First-principles data

- triclinic ClF₃ (space group P1̄, No. 2): diffusion Monte Carlo on cohesion (with LDA's fixed nodes) cohesive energy E_coh from diffusion quantum Monte Carlo 1.43 eV/atom
- matlockite-type BaClF: diffusion Monte Carlo on cohesion (with LDA's fixed nodes) cohesive energy E_coh from diffusion quantum Monte Carlo 5.06 eV/atom
- cubic Sr₃SbBr₃ (space group Pm3̄m, No. 221): diffusion Monte Carlo on cohesion (with LDA's fixed nodes) cohesive energy E_coh from diffusion quantum Monte Carlo 3.71 eV/atom
- tetragonal MgBeC (space group P4/nmm, No. 129): diffusion Monte Carlo on cohesion (with LDA's fixed nodes) cohesive energy E_coh from diffusion quantum Monte Carlo 4.09 eV/atom
- δ-SrSiO₃: diffusion Monte Carlo on cohesion (with LDA's fixed nodes) cohesive energy E_coh from diffusion quantum Monte Carlo 6.22 eV/atom
- rhombohedral TeO₃ (space group R3̄c, No. 167): diffusion Monte Carlo on cohesion (with LDA's fixed nodes) cohesive energy E_coh from diffusion quantum Monte Carlo 3.25 eV/atom
- Sr3CaO4 (space group Pm-3m): diffusion Monte Carlo on cohesion (with LDA's fixed nodes) cohesive energy E_coh from diffusion quantum Monte Carlo 5.20 eV/atom
- monoclinic (NH₄)₂HPO₄ (space group P2₁/c, No. 14): diffusion Monte Carlo on cohesion (with LDA's fixed nodes) cohesive energy E_coh from diffusion quantum Monte Carlo 3.89 eV/atom
- monoclinic IO₂ (space group P2₁/c, No. 14): diffusion Monte Carlo on cohesion (with LDA's fixed nodes) cohesive energy E_coh from diffusion quantum Monte Carlo 2.29 eV/atom
- trigonal CaAlSiH (space group P3m1, No. 156): diffusion Monte Carlo on cohesion (with LDA's fixed nodes) cohesive energy E_coh from diffusion quantum Monte Carlo 3.46 eV/atom
- orthorhombic SO₂ (space group Aea2, No. 41): diffusion Monte Carlo on cohesion (with LDA's fixed nodes) cohesive energy E_coh from diffusion quantum Monte Carlo 3.76 eV/atom
- cubic Cs₂SiF₆ (space group Fm3̄m, No. 225): diffusion Monte Carlo on cohesion (with LDA's fixed nodes) cohesive energy E_coh from diffusion quantum Monte Carlo 4.72 eV/atom
- NiAs-type BeSe: diffusion Monte Carlo on cohesion (with LDA's fixed nodes) cohesive energy E_coh from diffusion quantum Monte Carlo 3.37 eV/atom [experiment: BeSe (F-43m): cohesive energy 725 kJ/mol (heats of formation)]
- rock salt AgBr: diffusion Monte Carlo on cohesion (with LDA's fixed nodes) cohesive energy E_coh from diffusion quantum Monte Carlo 2.47 eV/atom [experiment: cohesive energy 2.574 eV per atom (NaCl type)]
- orthorhombic perovskite LaYO₃: diffusion Monte Carlo on cohesion (with LDA's fixed nodes) cohesive energy E_coh from diffusion quantum Monte Carlo 7.18 eV/atom
- trigonal MgBe₂As₂ (space group P3̄m1, No. 164): diffusion Monte Carlo on cohesion (with LDA's fixed nodes) cohesive energy E_coh from diffusion quantum Monte Carlo 3.24 eV/atom
- cubic CsNa₂Sb (space group Fm3̄m, No. 225): diffusion Monte Carlo on cohesion (with LDA's fixed nodes) cohesive energy E_coh from diffusion quantum Monte Carlo 1.87 eV/atom
- trigonal CaMg₂Sb₂ (space group P3̄m1, No. 164): diffusion Monte Carlo on cohesion (with LDA's fixed nodes) cohesive energy E_coh from diffusion quantum Monte Carlo 2.88 eV/atom
- monoclinic KIO₄ (space group P2/c, No. 13): diffusion Monte Carlo on cohesion (with LDA's fixed nodes) cohesive energy E_coh from diffusion quantum Monte Carlo 2.82 eV/atom
- Be6As3P (space group C2): diffusion Monte Carlo on cohesion (with LDA's fixed nodes) cohesive energy E_coh from diffusion quantum Monte Carlo 3.40 eV/atom
- tetragonal P₃BrCl₁₄ (space group I4/m, No. 87): diffusion Monte Carlo on cohesion (with LDA's fixed nodes) cohesive energy E_coh from diffusion quantum Monte Carlo 2.39 eV/atom
- rhombohedral La₂CCl₂ (space group R3̄m, No. 166): diffusion Monte Carlo on cohesion (with LDA's fixed nodes) cohesive energy E_coh from diffusion quantum Monte Carlo 5.51 eV/atom